formula & space group & functional & remark & computed band gap [eV] \\
\hline
Li$_{4}$CdGe$_{2}$TeSe$_{6}$ & Cc & DFT-HSE06 & - & 2.5 \\
MgHgTe$_{2}$ & I$\bar{4}$2d & DFT-HSE06 & - & 1.6 \\
CsGaPo2 & I4/mcm & DFT-HSE06 & - & 1.3 \\
Ba2Zn(BO3)2 & C2/m & DFT-HSE06 & - & 5.6 \\
Er$_{2}$O$_{2}$(CN$_{2}$) & P$\bar{3}$m1 & DFT-r2SCAN & 4f levels left out & 4.4 \\
HfZnGa$_{11}$As$_{13}$ & P1 & DFT-HSE06 & - & 1.8 \\
NaBiTe$_{2}$ & Fd$\bar{3}$m & HSE06 with spin-orbit coupling & - & 0.9 \\
In$_{4}$Se$_{3}$S$_{3}$ & I$\bar{4}$m2 & DFT-HSE06 & - & 1.6 \\